Calculated properties

| formula | symmetry | case | theory | ε$_{⊥}$ (normal to the (001) plane) [%] |
|---|---|---|---|---|
| tetragonal Ca$_{2}$TiGeN$_{4}$ | I-4, tetragonal | biaxial ε$_{∥}$ = -3%, (001) plane | PBEsol | 7.489 |
| tetragonal ordered TiGa$_{0.5}$Al$_{0.5}$ | P4/mmm, tetragonal | biaxial ε$_{∥}$ = +1.5%, (001) plane | PBE | -1.519 |
| Ga2PSb | P-4m2 | -1.2% biaxial strain in the (001) plane | PBE | 0.962 |
| triclinic AgSnF$_{6}$ | P-1, triclinic | biaxial ε$_{∥}$ = +3%, (001) plane | LDA | -2.855 |
| Mg2ZnO3 | I4/mmm | +0.75% biaxial strain in the (001) plane | PBEsol | -0.576 |
| BiFeO3 | P4mm | +3% biaxial strain in the (001) plane | rev-vdW-DF2 | -4.414 |
| tetragonal TiTa$_{3}$Co$_{8}$ | P-4m2, tetragonal | biaxial ε$_{∥}$ = -1%, (001) plane | PBEsol | 0.907 |
| tetragonal HfZr$_{2}$CN$_{2}$ | I4mm, tetragonal | biaxial ε$_{∥}$ = +0.8%, (001) plane | PBE | -0.358 |
| tetragonal Pb$_{2}$NbZrO$_{6}$ | P4/mmm, tetragonal | biaxial ε$_{∥}$ = -3%, (001) plane | PBE | 2.260 |
| Ta2W2Mo | I4mm | +3% biaxial strain in the (001) plane | PBE | -2.250 |
| tetragonal CsInCl$_{4}$ | P4$_{2}$/nmc, tetragonal | biaxial ε$_{∥}$ = -0.75%, (001) plane | PBEsol | 0.277 |
| tetragonal ordered ZnS$_{0.8}$Te$_{0.2}$ | I-4m2, tetragonal | biaxial ε$_{∥}$ = -3%, (001) plane | LDA | 3.651 |
| tetragonal ordered Sc$_{0.5}$Al$_{0.5}$N | I4$_{1}$/amd, tetragonal | biaxial ε$_{∥}$ = +1.6%, (001) plane | PBEsol | -0.911 |
| Hf2N | P42/mnm | -1% biaxial strain in the (001) plane | PBEsol | 0.555 |
| rutile-type RuO$_{2}$ | - | biaxial ε$_{∥}$ = -3.6%, (001) plane | PBEsol | 2.619 |
| tetragonal Pb$_{2}$HfTiO$_{6}$ | P4mm, tetragonal | biaxial ε$_{∥}$ = +0.8%, (001) plane | PBE | -1.558 |
| tetragonal ZrNbO$_{4}$ | P-4m2, tetragonal | biaxial ε$_{∥}$ = -0.75%, (001) plane | r2SCAN | 0.401 |
| tetragonal K$_{2}$NaCl$_{3}$ | I4/mmm, tetragonal | biaxial ε$_{∥}$ = -3%, (001) plane | PBE | 1.155 |
| tetragonal Ba$_{2}$TiSnO$_{6}$ | P4/mmm, tetragonal | biaxial ε$_{∥}$ = -0.5%, (001) plane | PBEsol | 0.335 |
| orthorhombic Li$_{5}$PS$_{4}$Cl$_{2}$ | Amm2, orthorhombic | biaxial ε$_{∥}$ = +0.5%, (001) plane | r2SCAN | -0.371 |
| tetragonal KCoO$_{2}$ | I-4, tetragonal | biaxial ε$_{∥}$ = +0.75%, (001) plane | PBE | -1.336 |
| tetragonal CoPtAl$_{2}$ | P4/mmm, tetragonal | biaxial ε$_{∥}$ = +2%, (001) plane | PBE | -2.171 |
| tetragonal Ag$_{3}$CuNi$_{2}$Sn$_{2}$ | P-4m2, tetragonal | biaxial ε$_{∥}$ = -0.8%, (001) plane | PBEsol | 1.192 |
| tetragonal In$_{2}$MnSnTe$_{4}$ | I-42m, tetragonal | biaxial ε$_{∥}$ = +1.6%, (001) plane | PBEsol | -1.117 |
| tetragonal CuAlO$_{2}$ | I-42d, tetragonal | biaxial ε$_{∥}$ = +0.8%, (001) plane | PBEsol | -1.037 |
| Y2Sc2InN5 | I4/mmm | -0.5% biaxial strain in the (001) plane | PBE | 0.314 |
| tetragonal Hf$_{3}$CrC$_{2}$N$_{2}$ | P4mm, tetragonal | biaxial ε$_{∥}$ = +0.5%, (001) plane | PBE | -0.181 |
| α-LiFeO2-type LiInO$_{2}$ | - | biaxial ε$_{∥}$ = +2.4%, (001) plane | PBE | -3.736 |
| tetragonal Ca$_{2}$CuO$_{2}$Cl$_{2}$ | I4/mmm, tetragonal | biaxial ε$_{∥}$ = +1.2%, (001) plane | PBEsol | -1.433 |
| γ-TiH | P4$_{2}$/mmc, tetragonal | biaxial ε$_{∥}$ = -1.5%, (001) plane | PBE | 1.291 |
| chalcopyrite MgSiP$_{2}$ | - | biaxial ε$_{∥}$ = -1.5%, (001) plane | PBE | 2.168 |
| tetragonal CuBiOTe | P4/nmm, tetragonal | biaxial ε$_{∥}$ = +0.5%, (001) plane | PBE | -0.544 |